With HSE06+D3(BJ), we obtain for 2H-tin disulfide [P-3m1, no. 164] (+2.4% strain applied along the [11-20] axis) a cell volume per atom of 21.9 Å^3/atom. Calculations on monoclinic GaAlIn2O6 [Cm, no. 8] with r²SCAN+D3(BJ) yield a cell volume per atom of 12.2 Å^3/atom. Calculations on orthorhombic Cu2Na4RbCsS4 [Cmmm, no. 65] with PET-OMat-S (machine-learned potential) yield a cell volume per atom of 28.1 Å^3/atom. With PET-MAD-S 1.6+D3(BJ) (machine-learned potential), we obtain for monoclinic Bi2CaSrF10 [C2, no. 5] a cell volume per atom of 13.7 Å^3/atom.